Compound  Space group  Method  Remark  Result
Sc4Al3N7 (scandium aluminum nitride)  R-3m, rhombohedral  PBEsol  -  elastic constant C44 160.8 GPa; Poisson's ratio (Hill average) 0.207; longitudinal speed of sound in a polycrystal 10.25 km/s; transverse speed of sound in a polycrystal 6.230 km/s; elastic Debye temperature 953.2 K
CaHgBr2 (calcium mercury bromide)  R-3m, rhombohedral  PET-OMat-S (machine-learned potential)  -  elastic constant C44 0.61 GPa; Poisson's ratio (Hill average) 0.258; longitudinal speed of sound in a polycrystal 1.460 km/s; transverse speed of sound in a polycrystal 0.834 km/s; elastic Debye temperature 79.61 K
CuSrSbF  P4/nmm, tetragonal  PET-MAD-S 1.6 (machine-learned potential)  -  elastic constant C44 39.92 GPa; Poisson's ratio (Hill average) 0.306; longitudinal speed of sound in a polycrystal 3.908 km/s; transverse speed of sound in a polycrystal 2.068 km/s; elastic Debye temperature 251.1 K
Ba2CdSe2F2  P-4m2  PET-MAD-S 1.6 (machine-learned potential)  -  elastic constant C44 31.27 GPa; Poisson's ratio (Hill average) 0.270; longitudinal speed of sound in a polycrystal 3.798 km/s; transverse speed of sound in a polycrystal 2.131 km/s; elastic Debye temperature 241.2 K
intermetallic BaMgCu  P-6m2, hexagonal  PET-OMAD-S (machine-learned potential)  -  elastic constant C44 12.03 GPa; Poisson's ratio (Hill average) 0.380
CaYPd4In2  P-6m2  MACE-MPA-0 (machine-learned potential)  -  elastic constant C44 25.06 GPa; Poisson's ratio (Hill average) 0.293; longitudinal speed of sound in a polycrystal 3.557 km/s; transverse speed of sound in a polycrystal 1.926 km/s; elastic Debye temperature 231.1 K
intermetallic BaScAl  I4/mmm, tetragonal  HSE06  -  elastic constant C44 14.81 GPa; Poisson's ratio (Hill average) 0.214; longitudinal speed of sound in a polycrystal 4.142 km/s; transverse speed of sound in a polycrystal 2.497 km/s; elastic Debye temperature 256.2 K
ordered Sn0.5Ge0.125Si0.375  R3m, rhombohedral  SevenNet-l3i5 (machine-learned potential)  -  elastic constant C44 13.02 GPa; Poisson's ratio (Hill average) 0.373; Vickers hardness (empirical estimate) 2.429 GPa; longitudinal speed of sound in a polycrystal 4.111 km/s; transverse speed of sound in a polycrystal 1.849 km/s; elastic Debye temperature 204.8 K
Cd7Se6Te  R3m, rhombohedral  PBEsol  -  elastic constant C44 12.96 GPa; Poisson's ratio (Hill average) 0.365; longitudinal speed of sound in a polycrystal 3.503 km/s; transverse speed of sound in a polycrystal 1.616 km/s; elastic Debye temperature 176.5 K
ZnLaPt  P4/nmm  MACE-MPA-0 (machine-learned potential)  -  elastic constant C44 28.93 GPa; Poisson's ratio (Hill average) 0.386; longitudinal speed of sound in a polycrystal 3.146 km/s; transverse speed of sound in a polycrystal 1.354 km/s; elastic Debye temperature 162.5 K
MgGeP2  I-42d  PBEsol  -  elastic constant C44 44.75 GPa; Poisson's ratio (Hill average) 0.308; longitudinal speed of sound in a polycrystal 6.024 km/s; transverse speed of sound in a polycrystal 3.174 km/s; elastic Debye temperature 377.6 K
ordered KMgP0.5Sb0.5  P4mm, tetragonal  PET-MAD-S 1.6 (machine-learned potential)  -  elastic constant C44 15.17 GPa; Poisson's ratio (Hill average) 0.208; longitudinal speed of sound in a polycrystal 4.460 km/s; transverse speed of sound in a polycrystal 2.709 km/s; elastic Debye temperature 292.7 K
ordered Mg0.5Zn0.5BeSe2  P-42m, tetragonal  PET-OMat-S (machine-learned potential)  -  elastic constant C44 37.16 GPa; Poisson's ratio (Hill average) 0.280; longitudinal speed of sound in a polycrystal 4.917 km/s; transverse speed of sound in a polycrystal 2.716 km/s; elastic Debye temperature 326.1 K
intermetallic MnInAl  P42/mmc, tetragonal  r²SCAN  not the ground state; doubtful  elastic constant C44 41.28 GPa; Poisson's ratio (Hill average) 0.230; longitudinal speed of sound in a polycrystal 4.698 km/s; transverse speed of sound in a polycrystal 2.783 km/s; elastic Debye temperature 340.0 K
Cs2MgPbS4  I-42m  PET-OMAD-S (machine-learned potential)  -  elastic constant C44 9.60 GPa; Poisson's ratio (Hill average) 0.257; longitudinal speed of sound in a polycrystal 2.916 km/s; transverse speed of sound in a polycrystal 1.667 km/s; elastic Debye temperature 178.8 K
Mg4CsP2As  P4/mmm, tetragonal  SevenNet-0+D3(BJ) (machine-learned potential)  -  elastic constant C44 8.56 GPa; Poisson's ratio (Hill average) 0.213; longitudinal speed of sound in a polycrystal 3.712 km/s; transverse speed of sound in a polycrystal 2.241 km/s; elastic Debye temperature 252.8 K
intermetallic PtNi5Sn2  I4/mmm, tetragonal  PBEsol  -  elastic constant C44 109.6 GPa; Poisson's ratio (Hill average) 0.305; longitudinal speed of sound in a polycrystal 5.234 km/s; transverse speed of sound in a polycrystal 2.770 km/s; elastic Debye temperature 390.6 K
TiCo3Al2  P4/mmm  PET-OMat-S (machine-learned potential)  -  elastic constant C44 104.9 GPa; Poisson's ratio (Hill average) 0.308; longitudinal speed of sound in a polycrystal 6.509 km/s; transverse speed of sound in a polycrystal 3.425 km/s; elastic Debye temperature 495.5 K
ordered MgS0.5Se0.5  R-3m, rhombohedral  PET-OMAD-S (machine-learned potential)  -  elastic constant C44 48.23 GPa; Poisson's ratio (Hill average) 0.233; longitudinal speed of sound in a polycrystal 6.162 km/s; transverse speed of sound in a polycrystal 3.638 km/s; elastic Debye temperature 451.6 K
ordered Cd0.2Zn0.8S0.8Se0.2  I-4m2, tetragonal  SevenNet-0 (machine-learned potential)  -  elastic constant C44 33.73 GPa; Poisson's ratio (Hill average) 0.329; longitudinal speed of sound in a polycrystal 4.724 km/s; transverse speed of sound in a polycrystal 2.383 km/s; elastic Debye temperature 283.8 K
In2Y6Ga3Si  I4mm  SevenNet-l3i5 (machine-learned potential)  -  elastic constant C44 29.80 GPa; Poisson's ratio (Hill average) 0.363; longitudinal speed of sound in a polycrystal 3.952 km/s; transverse speed of sound in a polycrystal 1.832 km/s; elastic Debye temperature 213.8 K
Gd3ZrO (gadolinium zirconium oxide)  P-4m2, tetragonal  r²SCAN  -  elastic constant C44 52.62 GPa; Poisson's ratio (Hill average) 0.250; longitudinal speed of sound in a polycrystal 3.726 km/s; transverse speed of sound in a polycrystal 2.150 km/s; elastic Debye temperature 247.6 K
intermetallic Mg2ScCu  F-43m, cubic  HSE06  -  elastic constant C44 51.04 GPa; Poisson's ratio (Hill average) 0.257; longitudinal speed of sound in a polycrystal 5.417 km/s; transverse speed of sound in a polycrystal 3.097 km/s; elastic Debye temperature 384.1 K
Mn8N (manganese nitride)  Fm-3m, cubic  PBEsol  doubtful  elastic constant C44 183.4 GPa; largest spin moment on one atom 2.060 μB; Poisson's ratio (Hill average) 0.257; longitudinal speed of sound in a polycrystal 7.069 km/s; transverse speed of sound in a polycrystal 4.043 km/s; elastic Debye temperature 619.0 K